| formula | space group | case | theory | remark | result |
|---|---|---|---|---|---|
| α-cristobalite SiO₂(101) surface with 4.9 single silanol groups per nm² | - | band of the bend of OH bonded to Hf and Si (one mode per cell) at the reacting site after the step O-HfCl3* + H2 → O-HfHCl2* + HCl (earlier: HfCl4 binds at O-H and loses Cl as HCl), 1.6 nm² supercell | rev-vdW-DF2 | not checked against measurements; the product may have lower forms | surface-normal component of the infrared intensity per cell 110 km/mol |
| β-Si₃N₄(0001) (NH₂: 6.0 nm⁻², NH: 6.0 nm⁻²) | - | band of the wag of NH2 bonded to Mo (one mode per cell) at the reacting site after the step N-MoCl4* + NH3 → N-MoCl3(NH2)* + HCl (earlier: MoCl5 binds at N-H and loses Cl as HCl; one surface proton had also moved), 1.5 nm² supercell | r2SCAN+rVV10 | not checked against measurements; the product may have lower forms; less sure, as it couples to atoms that were held | surface-normal component of the infrared intensity per cell 27 km/mol |
| the gas-phase reaction W(CO)5(PH3) → W(CO)5 + PH3 | - | - | a collision-limit estimate on PBE0-D3(BJ) | not checked against measurements | log₁₀ of the upper-bound high-pressure-limit rate coefficient in s⁻¹ at 200 °C -1.1; log₁₀ of the upper-bound high-pressure-limit rate coefficient in s⁻¹ at 300 °C 2.2; log₁₀ of the upper-bound high-pressure-limit rate coefficient in s⁻¹ at 400 °C 4.5 |
| H/Ge(110) at a coverage of one H on every top-layer Ge atom | - | etch step (*Ge)(*GeH)Ge(OH)2 + H2O(g) + H2O(g) → (*Ge)Ge(OH)3 + *GeH2 + H2O(g) (H2O breaking the Ge-Ge chain bond, with a second H2O as the proton's relay; once the site has reacted with 1 H2O), 1.36 nm² supercell | r2SCAN+rVV10 | the saddle covers only a later part of the step | lower limit for the imaginary reaction-coordinate frequency of the activated complex 328 1/cm |
| process HCl + Ti(OH)₃(NHTiF₃) → TiF₃Cl + Ti(OH)₃(NH₂) in the aqueous phase | - | 1 molar in pure water, molecules treated as undissociated, explicit solvent omitted | ωB97M-V/C-PCM//B3LYP-D4 | checked against only a few measurements | reaction Gibbs energy Δ_rG at 25 °C -72.1 kJ mol⁻¹ |
| ZB GaAs | - | W interstitial (Wᵢ), charge +2, spin 1, about C3v symmetry, nucleus: Ga with 4 As at 2.38 to 2.53 Å and 1 W at 2.69 Å, 2.69 Å from the atom with the most spin, mean of 3 alike | r2SCAN on HSE06 geometries | - | Voronoi spin population of the atom 0.022 electrons |
| a-InGaZnO (In:Ga:Zn = 5:1:6) | - | O atom (bonded to 2 In, 1 Ga and 1 Zn; 2.84 Å from the defect) at an O vacancy with one H 3.2 Å away (charge -1; as H on metal; the missing O was bonded to 1 In, 1 Ga and 1 Zn; the metals nearest to the vacant site are In at 1.7 Å, In at 2.0 Å, In at 2.3 Å, Zn at 2.3 Å and Zn at 3.7 Å) | r2SCAN | not checked against measurements; a learned potential made the glass; the structure isn't a minimum in HSE06; metals trap two of the electrons, and in HSE06 such forms are almost never as stable as charge +1; without the cell's charged background, about 0.2 eV higher per unit of positive charge; with the core hole its sign may differ | initial-state O 1s core-level binding energy shift relative to the O average in the defect-free film 0.18 eV; O 1s binding energy shift in the initial-state approximation, relative to the same atom without the defect 0.06 eV |
| homogeneous gas-phase protolytic reaction between SnCl₂ and CH₃SH producing Sn(CH₃S)Cl and HCl | - | - | transition-state theory with Eckart tunneling on ωB97M-V//ωB97X-D3(BJ) | this method missed its lab check on rates | log10 of the per-collision reaction probability at 100 °C in the high-pressure limit -7.6; log10 of the per-collision reaction probability at 200 °C in the high-pressure limit -7.1; log10 of the per-collision reaction probability at 300 °C in the high-pressure limit -6.7; log10 of the per-collision reaction probability at 400 °C in the high-pressure limit -6.5 |
| [Y(H₂PO₄)(H₂O)₇]²⁺ + H₂PO₄⁻ = [Y(H₂PO₄)₂(H₂O)₆]⁺ + H₂O (aqueous) | - | ligand, in any protonation state: phosphate | ωB97M-V/SMD//B3LYP-D4 with 12 explicit outer waters | this method missed its lab check; the method's mean absolute error on like measurements is 2.5 log units | log10 K_assoc at T = 25 °C 2.2; standard Gibbs free energy of reaction at 25 °C -12.6 kJ mol⁻¹ |
| HfZrO₄ | Pc, #7 | La–W defect pair (LaZr–WHf), polar orthorhombic phase, Hf and Zr in alternate (001) planes, charge 0, spin 1/2, about C1 symmetry, nucleus: Zr with 7 O at 2.03 to 2.26 Å, 3.48 Å from the atom with the most spin | DD-PBE0 on HSE06 geometries | not checked against measurements | ⁹¹Zr quadrupole coupling constant C_Q 15.9 MHz |
| bare (100) facet of NiO | - | reaction Ni* + 2 HCl(g) + NH3(g) → Ni vacancy holding 2 H + NiCl2(NH3)(g) at a top Ni atom (originally bonded to 5 O), surface unit cell of 1.38 nm² | r2SCAN+rVV10 | not checked against measurements | overall energy of reaction per atom etched -0.63 eV |
| BeSe | F-43m | cleavage on the (100) plane, cut between atomic planes 1.29 Å apart, with Se outermost on one side and Be on the other | r2SCAN | may depend on the slab's thickness | unrelaxed cleavage energy at full separation 5.146 J m-2 |
| alpha-Al₂O₃ | - | N–vacancy defect pair (NO–VO), N↑ − N↓ equivalent to 0 μB at q = +1 and 1 μB at q = 0 | r2SCAN | such energies were too low in their lab check | vertical emission energy for recombination of a conduction band electron with the defect in charge state +1 2.41 eV; E_abs for electron photoemission to the conduction band from q = 0 (vertical) 5.38 eV; vertical transition energy for radiative hole capture, initial charge state 0 1.77 eV; vertical absorption energy for exciting a valence band electron to the defect at charge +1 4.74 eV |
| hydroxylated monoclinic HfO₂(1̄11) with terminal and bridging OH densities of 2.3 and 2.3 nm⁻² respectively | - | band of the torsion of OH bonded to Hf (one mode per cell) at the reacting site before the step O-H* + Ru(EtCp)(dmpd) → O-Ru(EtCp)* + Hdmpd (dmpd = 2,4-dimethylpentadienyl), 1.3 nm² supercell | r2SCAN+rVV10 | such values missed their lab check in r2SCAN+rVV10 | wave number (harmonic) 534 1/cm; harmonic wavenumber ν̃ of the deuterated analogue (D instead of H) 403 1/cm |
| reaction NiCp(NO)* → Ni(NO)* + (Cp)* on Al-terminated NiAl(100) | - | - | optB88-vdW//rev-vdW-DF2 | the same calculation in rev-vdW-DF2 missed its lab check; it probably has a faster way to split; no saddle, and the path may rise further | highest energy on the proposed pathway, relative to the vapor-phase reactant -3.83 eV |
| gaseous CH3CF2 | - | name: 1,1-difluoroethyl radical | binary-encounter-Bethe (BEB) theory on G0W0 levels//ωB97X-D3(BJ) | this method missed its lab check | maximum total ionisation cross section by electron impact 6.89 Å² |
| clean Si(100)-p(2×2) with buckled dimers | - | F atom (bonded to C; one of 6 alike) of intact adsorbed hexafluoroacetylacetone (enol), adsorbed at an areal density of 0.85/nm² | PBEsol ΔSCF on r2SCAN+rVV10 geometries | not checked against measurements | F 1s binding energy shift with respect to F bonded to C in Hhfac vapor, average of 6 like atoms -1.45 eV |
| reaction Rh(EtCp)(cod)* → Rh(cod)* + (EtCp)* on Rh(100) | - | cod: 1,5-cyclooctadiene | harmonic transition-state theory on rev-vdW-DF2 | this method missed its lab check on barriers; only an estimate, as no saddle converged | log10 of the reverse rate coefficient in s⁻¹ per surface site at 300 °C, for unit coverages of the reacting species -13.4; base-10 logarithm of the reactive sticking coefficient at 300 °C 0.0 |
| Al₅W | P6₃22, #182 | N–vacancy defect pair (Nᵢ–V_Al), vacancy on the 2b Al site, in a hole beside the vacant site | r2SCAN | probably only metastable against splitting into two defects | defect relaxation volume (216-site supercell) 7.6 Å3; shortest defect–Al distance 1.80 Å; N–vacancy-centre distance 2.44 Å |
| RuO₄ adsorbed on a bare CoSi₂(111) slab with a Si-Co-Si surface trilayer | - | intact molecule, surface coverage 0.91 nm^-2 | r2SCAN+rVV10 | partly dissociated, with a bond stretched by over 18%; at best metastable, as a reacted form is lower in r2SCAN+rVV10; a bond of the surface opens | shortest Ru(adsorbate)-Co(surface) bond length 2.41 Å; shortest O(adsorbate)-Si(surface) bond length 1.61 Å; largest Ru-O bond length change, adsorbed minus free molecule 0.319 Å |
| HF-mediated In–P bond scission in the InP model cluster In(OH)₂(H₂O)-PH₂ in water | - | no explicit water beyond the model, etchant concentration 1 mol·L⁻¹, initial binding of the new group at the metal | ωB97M-V/SMD//B3LYP-D4 | this method missed its lab check; the change with temperature is unreliable; the metal has fewer neighbors than in many solids, so may react far more easily than its film; the metal may hold too few waters; ωB97M-V's barriers on metals are below measured ones | common logarithm of the transition-state theory (TST) rate per bond per second in 1 molar etchant at 80 °C -3.7 |
| bare TiN(100) | - | Zr atom (in C9H24N3Zr; bonded to 3 N, and to N of the surface) of the adsorbed product of the step Zr(NEtMe)4 → Zr(NEtMe)3* + NEtMe*, coverage 0.86 per nm² | r2SCAN+rVV10 | the product may have lower forms | shortest Zr–N bond length 2.06 Å; maximum bond distance r_max(Zr–N) 2.16 Å; r(Zr_ads–N_surf) 2.12 Å; z − z(top heavy atom of the adsorbate-free surface) 2.2 Å |
| interstitial H₂ in a-Ga₂O₃ | - | mean over sites beside voids | HSE06 + transition-state theory with r2SCAN prefactors | a learned potential made the glass; not checked against measurements | log10(Γ/s⁻¹) of the minimum-barrier H₂ → H(metal) + hydroxyl transition, q = 0, T = 100 °C 0.3 |
| a-InGaZnO (In:Ga:Zn = 5:1:3) | - | O atom (bonded to 3 In and 1 Zn; 2.88 Å from the defect) at an O vacancy (charge +2; the missing O was bonded to 2 In and 2 Zn; nearest metals Zn at 2.4 Å, In at 2.6 Å, Zn at 2.6 Å, In at 2.7 Å and In at 3.3 Å) | r2SCAN | such values missed their lab check; a learned potential made the glass; includes a lasting rearrangement of the glass | nuclear quadrupole coupling constant C_Q of ¹⁷O -2.27 MHz; quadrupole asymmetry parameter η 0.68 |
| single Cl atom on freestanding 1L h-BN with one V_N defect | - | faces of the relaxed defect differ, and one is labelled the upper face | r2SCAN+rVV10 | the atom probably desorbs more easily than it passes; assumes that the spin changes freely | zero-point correction to the barrier to pass through the sheet from where it lands (from above) 0.02 eV |
| wurtzite GaN | P63mc | Ca on Ga's site next to F on N's site, charge 0, spin 1/2, about C1 symmetry, nucleus: Ga with 4 N at 1.93 to 1.95 Å, 3.12 Å from the atom with the most spin | HSE06 | this charge is never the stable one; the isotropic part lacks core polarization | ⁶⁹Ga principal hyperfine coupling constant (smallest in magnitude) 83.9 MHz; middle principal value of A(⁶⁹Ga) by magnitude 84.5 MHz; gallium-69 hyperfine parameter along the principal axis of strongest coupling 96.5 MHz |
| the aqueous cleavage of the Si-O bond of SiF2-O in the ring SiF2O(SiH2O) (a cluster model of strained SiO2) by H3PO4 | - | 3 further explicit waters, etchant at 1 mol/L, an alternative to the lowest path found, associative path | ωB97M-V/SMD//B3LYP-D4 | this method missed its lab check; rough, as a constrained structure stands in for a saddle | largest free energy barrier at 25 °C measured from the reactants or any preceding minimum 34.2 kJ mol⁻¹ |
| A-La₂O₃ | - | N–H defect pair (N_O–Hᵢ), charge +1, spin 1/2, on the O site with 6 La at a mean 2.73 Å, about C1 symmetry, nucleus: O with 4 La at 2.39 to 2.49 Å and 1 H at 2.41 Å, 3.02 Å from the atom with the most spin | HSE06 | this charge is never the stable one | principal component of A(¹⁷O) with the smallest absolute value 0.46 MHz; intermediate-magnitude principal value of the ¹⁷O hyperfine tensor 0.48 MHz; largest-magnitude principal value of the ¹⁷O hyperfine tensor -14.6 MHz; core correction A_1c to the ¹⁷O Fermi-contact hyperfine coupling 4.12 MHz |
| low-density amorphous InGaZnO₄ (5.24 g/cm³) | - | O atom (bonded to 2 Ga and 1 Zn; to 1 In, 2 Ga and 1 Zn without the defect; 2.86 Å from the defect) at an O vacancy (charge +2; the missing O was bonded to 1 In, 1 Ga and 1 Zn; nearest metals Ga at 2.4 Å, In at 2.5 Å, Zn at 2.6 Å, Ga at 2.8 Å and Zn at 3.3 Å) | LAK on r2SCAN geometries | such values missed their lab check; a learned potential made the glass | nuclear quadrupole coupling constant C_Q of ¹⁷O -3.08 MHz |
| the reaction CH2C(C)CH* → CH2CC* + CH* on Al-terminated D023-ZrAl3(110) | - | - | r2SCAN+rVV10//rev-vdW-DF2 | not checked against measurements | reaction energy for separately adsorbed reactants and products 0.43 eV |
| elementary step Ru(acac)3* → Ru(CH₃C(O)CHC(CH₂)O)(acac)2* + H* on Ru(101̄5) with 5.9 NH nm⁻² preadsorbed | - | 1.69 nm² cell, acac: acetylacetonate | harmonic transition-state theory on RPBE//rev-vdW-DF2 | the layer rearranges into a higher form than its reference, and a lower one may exist; the search may have missed a lower arrangement of the layer; may be too fast, as any rise to the separated fragments isn't counted | log10 of the reactive sticking probability at 300 °C, assuming no blocking by the layer -37.1 |
| diffusion of the pair of substitutional P and a vacancy on Si sites along the coincidence interface of tetragonal MoSi2(110) with Si-terminated 3C-SiC(111) | - | 4:9 supercell match, relative rotation 0.1°, with the strain (-2% and -2.3%) applied to SiC | RPBE | the same calculation in r2SCAN missed its lab check; an idealized interface | energy barrier to migration along [1̄11] 1.62 eV; migration barrier in the plane, perpendicular to [1̄11] 1.62 eV; minimum migration barrier over directions, relative to the bulk value 0.85 eV; migration barrier in the easiest direction minus the bulk's, plus the segregation energy 0.04 eV |